Computed values

tetragonal intermetallic Mg3WRh4 (space group I4/mmm), (100) face, 4.3 Å slab by r2SCAN+D3(BJ)-ATM (remark: doubtful) -> near-Fermi-level density of states (DOS, window half-width ≈ 0.2 eV) 0.466 states/eV per atom
Ti2TaW2Mo4 (space group C2/m), (100) surface, 19.1 Å film by GAM -> near-Fermi-level density of states (DOS, window half-width ≈ 0.2 eV) 0.895 states/eV per atom
cubic intermetallic LiMoOsAl (space group F-43m), (110) face, 8.5 Å slab by HSE06 -> near-Fermi-level density of states (DOS, window half-width ≈ 0.2 eV) 0.445 states/eV per atom
Ti4CoPd (space group P4/mmm), (110) surface, 8.5 Å film by r2SCAN+rVV10 -> near-Fermi-level density of states (DOS, window half-width ≈ 0.2 eV) 0.917 states/eV per atom, spin polarization near the Fermi level 6.29 %, maximum site-projected spin moment 1.305 Bohr magnetons
Sc5As4S (space group I4/m) by r2SCAN -> near-Fermi-level density of states (DOS, window half-width ≈ 0.2 eV) 0.205 states/eV per atom
hexagonal B2Hf by r2SCAN -> near-Fermi-level density of states (DOS, window half-width ≈ 0.2 eV) 0.100 states/eV per atom
CoVS3 (space group P21/m), (100) surface, 5.8 Å film by GAM -> near-Fermi-level density of states (DOS, window half-width ≈ 0.2 eV) 1.041 states/eV per atom
intermetallic Fe3PtNi2, slab cut parallel to the (110) plane, thickness t ≈ 7 Å (ordered-cell indices), Mn substitution at the outermost Fe sites by HSE06 -> near-Fermi-level density of states (DOS, window half-width ≈ 0.2 eV) 0.360 states/eV per atom, spin polarization near the Fermi level -29.96 %, maximum site-projected spin moment 4.304 Bohr magnetons
cobalt aluminum silicide (Co2AlSi), slab cut parallel to the (110) plane, thickness t ≈ 8 Å (ordered-cell indices), In substitution at the outermost Al sites by PBEsol -> near-Fermi-level density of states (DOS, window half-width ≈ 0.2 eV) 0.710 states/eV per atom, maximum site-projected spin moment 0.388 Bohr magnetons
orthorhombic intermetallic MoPt2 (space group Immm), (100) face, 8.2 Å slab by HSEsol+SOC -> near-Fermi-level density of states (DOS, window half-width ≈ 0.2 eV) 0.486 states/eV per atom
δ′-NTi2, (101) face, 3.7 Å slab by LDA -> near-Fermi-level density of states (DOS, window half-width ≈ 0.2 eV) 1.383 states/eV per atom
Ni2GaS3 (space group Cc), (010) surface, 10.8 Å film by r2SCAN -> near-Fermi-level density of states (DOS, window half-width ≈ 0.2 eV) 0.709 states/eV per atom
hexagonal intermetallic IrNi5 (space group P-62m), (10-10) face, 11.3 Å slab by HSE06 -> near-Fermi-level density of states (DOS, window half-width ≈ 0.2 eV) 0.221 states/eV per atom, spin polarization near the Fermi level 6.90 %, maximum site-projected spin moment 1.308 Bohr magnetons
ScRhPtZn (space group F-43m), (110) surface, 4.4 Å film by r2SCAN -> near-Fermi-level density of states (DOS, window half-width ≈ 0.2 eV) 0.339 states/eV per atom
FeSi, (110) film, about 14 Å thick, with Ru for the outermost Fe by r2SCAN -> near-Fermi-level density of states (DOS, window half-width ≈ 0.2 eV) 0.213 states/eV per atom
monoclinic intermetallic In5Sn6 (space group C2/m), (110) face, 16.2 Å slab by HSE06 -> near-Fermi-level density of states (DOS, window half-width ≈ 0.2 eV) 0.406 states/eV per atom